DFT results

[r²SCAN] Zn3In2Se6 in R3, Hg substituting for In (site 2 of 2), 1 in 6: cell parameter a = 6.981 angstrom, lattice constant c = 20.00 angstrom, mean dopant-site bond length (CN = 4) = 2.658 angstrom, relative change in volume per atom = -0.621 %
[r²SCAN] In3GaAl3P7 in Imm2, no. 44, hafnium-for-indium substitution (site 1 of 3), 1 in 6: cell parameter a = 3.973 angstrom, unit cell dimension b = 3.982 angstrom, lattice constant c = 40.01 angstrom, mean dopant-site bond length (CN = 4) = 2.499 angstrom, relative change in volume per atom = 0.002 %
[r²SCAN] BaCo2P4 in I4/mmm, no. 139: cell parameter a = 6.592 angstrom, lattice constant c = 5.518 angstrom
[r²SCAN] LaPd2Al4Si in P4/nmm, no. 129: cell parameter a = 5.978 angstrom, lattice constant c = 8.285 angstrom
[r²SCAN] Sc2In3AlN6 in P31m, no. 157, oxygen-for-nitrogen substitution (next to 3 In and 1 Sc), 5.56% O: cell parameter a = 6.024 angstrom, lattice constant c = 5.484 angstrom, mean dopant-site bond length (CN = 4) = 2.179 angstrom, relative change in volume per atom = 0.697 %
[r²SCAN] HfTaVSi6 in P2, no. 3, gallium-for-silicon substitution (next to 1 Hf, 5 Si, 1 Ta and 3 V), 1 in 24: cell parameter a = 4.739 angstrom, unit cell dimension b = 6.569 angstrom, lattice constant c = 4.784 angstrom, mean dopant-site bond length (CN = 10) = 2.708 angstrom, relative change in volume per atom = 0.580 %
[r²SCAN] bismuth germanate in I-43d, no. 220, magnesium-for-germanium substitution, 1 in 6: cell parameter a = 10.52 angstrom, mean dopant-site bond length (CN = 4) = 1.952 angstrom, relative change in volume per atom = -0.718 %
[r²SCAN] HgZn2SSe2 in P3m1, no. 156, lithium-for-mercury substitution, 1 in 4: cell parameter a = 3.974 angstrom, lattice constant c = 10.08 angstrom, mean dopant-site bond length (CN = 4) = 2.455 angstrom, relative change in volume per atom = -3.027 %
[r²SCAN] chalcopyrite zinc germanium arsenide: cell parameter a = 5.674 angstrom, lattice constant c = 11.21 angstrom; vs measured: a = 5.672, c = 11.153 Å (chalcopyrite, 298 K)
[r²SCAN] CaPb2Te3 in P-3m1: cell parameter a = 4.588 angstrom, lattice constant c = 11.29 angstrom
[HSE] wurtzite-stannite Cu2ZnGeS4 in Pmn21, Te substituting for S (site 2 of 3), 1 in 16: cell parameter a = 7.510 angstrom, unit cell dimension b = 6.586 angstrom, lattice constant c = 6.274 angstrom, mean dopant-site bond length (CN = 4) = 2.540 angstrom, relative change in volume per atom = 2.440 %
[r²SCAN+D3(BJ)] HfZr3Se4Te4 in Cm, no. 8, antimony-for-tellurium substitution (site 4 of 4), 25% Sb: cell parameter a = 26.84 angstrom, unit cell dimension b = 3.834 angstrom, lattice constant c = 6.640 angstrom, mean dopant-site bond length (CN = 3) = 2.933 angstrom, relative change in volume per atom = -2.473 %
[r²SCAN] Ag2GeSiS4 in Pmn21, no. 31: cell parameter a = 8.778 angstrom, unit cell dimension b = 6.500 angstrom, lattice constant c = 6.088 angstrom, density = 4.251 g/cm3, average nearest-neighbor distance = 2.264 angstrom, minimum nearest-neighbour distance = 2.109 angstrom
[r²SCAN] BeCdSe2 in I-42d, no. 122, boron-for-beryllium substitution, 1 in 8: cell parameter a = 5.788 angstrom, lattice constant c = 10.58 angstrom, mean dopant-site bond length (CN = 4) = 2.104 angstrom, relative change in volume per atom = -0.487 %
[r²SCAN] LaCrP2O8 in P-3, Si substituting for P, 1 in 6: cell parameter a = 4.896 angstrom, lattice constant c = 6.885 angstrom, mean dopant-site bond length (CN = 4) = 1.615 angstrom, relative change in volume per atom = 0.118 %
[r²SCAN] MgMnSn in P4/nmm, no. 129: cell parameter a = 4.307 angstrom, lattice constant c = 6.858 angstrom
[r²SCAN] rock-salt ScN in Fm-3m, V substituting for Sc, 1 in 16: cell parameter a = 4.485 angstrom, mean dopant-site bond length (CN = 6) = 2.185 angstrom, relative change in volume per atom = -1.640 %
[r²SCAN] Ba2LaTaO6 in R-3, no. 148, scandium-for-tantalum substitution, 1 in 4: cell parameter a = 6.172 angstrom, lattice constant c = 14.81 angstrom, mean dopant-site bond length (CN = 6) = 2.099 angstrom, relative change in volume per atom = 0.555 %
[GGA-PBEsol] La5Sn2O12 in C2/m, no. 12: cell parameter a = 13.01 angstrom, unit cell dimension b = 6.182 angstrom, lattice constant c = 7.700 angstrom
[r²SCAN+D3(BJ)] InAlSe3 in Cc, no. 9, germanium-for-indium substitution, 1 in 6: cell parameter a = 3.907 angstrom, unit cell dimension b = 20.25 angstrom, lattice constant c = 6.417 angstrom, mean dopant-site bond length (CN = 6) = 2.708 angstrom, relative change in volume per atom = -0.889 %
[GGA-PBEsol] YbNi4B in P6/mmm, no. 191: cell parameter a = 4.908 angstrom, lattice constant c = 6.815 angstrom; vs measured: a = 4.935 Å (298 K)
[HSE] scandium(III) sulfide in C2/c, no. 15, phosphorus-for-sulfur substitution (site 1 of 2), 1 in 30: cell parameter a = 6.504 angstrom, unit cell dimension b = 10.96 angstrom, lattice constant c = 6.358 angstrom, mean dopant-site bond length (CN = 4) = 2.647 angstrom, relative change in volume per atom = 0.302 %
[r²SCAN] stannite-type copper zinc germanium selenide, iron-for-copper substitution, 1 in 8: cell parameter a = 5.598 angstrom, lattice constant c = 11.22 angstrom, mean dopant-site bond length (CN = 4) = 2.423 angstrom, relative change in volume per atom = 0.962 %
[r²SCAN] YRu2Ga2B in P4/mmm, no. 123, cobalt-for-ruthenium substitution, 1 in 8: cell parameter a = 4.123 angstrom, lattice constant c = 5.434 angstrom, mean dopant-site bond length (CN = 2) = 2.010 angstrom, relative change in volume per atom = -1.267 %
[r²SCAN] W5Mo3 in R32, no. 155: cell parameter a = 7.134 angstrom, lattice constant c = 8.734 angstrom
[r²SCAN] CsCl-type ruthenium monosilicide, lead-for-ruthenium substitution, 25% Pb: cell parameter a = 3.150 angstrom, mean dopant-site bond length (CN = 8) = 2.843 angstrom, relative change in volume per atom = 25.04 %
[r²SCAN] lanthanum monogermanide in Pnma, no. 62, gallium-for-germanium substitution, 6.25% Ga: cell parameter a = 8.532 angstrom, unit cell dimension b = 4.142 angstrom, lattice constant c = 6.125 angstrom, mean dopant-site bond length (CN = 2) = 2.643 angstrom, relative change in volume per atom = 0.177 %
[r²SCAN] ZnMoO4, Li substituting for Zn in a sheet, 1 in 6: cell parameter a = 4.769 angstrom, unit cell dimension b = 4.816 angstrom, geometric thickness (center to center of the outermost atoms) = 4.520 angstrom, mean dopant-site bond length (CN = 4) = 2.031 angstrom, ΔA_atom/A_atom = 0.152 %
[r²SCAN] chalcopyrite-type zinc germanium phosphide, cadmium-for-germanium substitution, 1 in 8: cell parameter a = 5.435 angstrom, lattice constant c = 10.91 angstrom, mean dopant-site bond length (CN = 4) = 2.515 angstrom, relative change in volume per atom = 1.259 %
[r²SCAN] stannite Cu2HgSnSe4 in I-42m, no. 121, iron-for-tin substitution, 1 in 4: cell parameter a = 5.817 angstrom, lattice constant c = 11.42 angstrom, mean dopant-site bond length (CN = 4) = 2.401 angstrom, relative change in volume per atom = -2.142 %
[GGA-PBEsol] chromium in Im-3m, no. 229, substitutional palladium atom, 1 in 32 (remark: doubtful): cell parameter a = 2.829 angstrom, mean dopant-site bond length (CN = 8) = 2.539 angstrom, relative change in volume per atom = 1.521 %
[r²SCAN] Ti6PtSn2 in P-62m, no. 189: cell parameter a = 7.552 angstrom, lattice constant c = 3.301 angstrom